First-principles data

When Cu3Al2Te6 (space group R3) is calculated with DFT-HSE06, the calculated E_g is 0.00 eV.